r²SCAN predicts that GeAs₅ in C2/m (remark: doubtful: the cell and its end members may not have kept one structure) has an energy of mixing from Ge and As in the R-3m structure of -22.72 meV/atom.